Simulation summary

| compound | functional | remark | result |
|---|---|---|---|
| MoCl5/Mo(321) | rev-vdW-DF2 | some starts fell apart, so it may be short-lived | shortest Mo(adsorbate)–Mo(surface) bond length 2.67 Å; shortest Cl-Mo distance (adsorbate Cl, surface Mo) 2.41 Å; maximum Mo–Cl bond distance in the adsorbate 2.58 Å |
| Mo(HN(CH3)2)(NH) adsorbed on Mo/N-terminated β-Mo2N(001) | rev-vdW-DF2 | - | shortest Mo(adsorbate)–Mo(surface) bond length 2.39 Å; shortest N-Mo distance (adsorbate N, surface Mo) 2.16 Å; maximum Mo–N bond distance in the adsorbate 2.22 Å; C–N bond length in the adsorbate 1.48 Å |